We ran HISS on missing O atom near the interface of a GeO2 film on Ge(001) (within a-GeO2, 3.5 Å beyond interface 2, first shell of 2 Ge) (remark: one site in one model; one charge is only metastable; the same calculation in HSE06 missed its lab check) and found that its energy of the +2/+1 charge transition level above the valence-band maximum of germanium is -0.42 eV, its energy of the +2/0 charge transition level above the valence-band maximum of germanium is -0.60 eV, its energy of the +1/0 charge transition level above the valence-band maximum of germanium is -0.79 eV, its energy of the 0/-1 charge transition level above the valence-band maximum of germanium is 1.21 eV and its energy of the -1/-2 charge transition level above the valence-band maximum of germanium is 1.57 eV.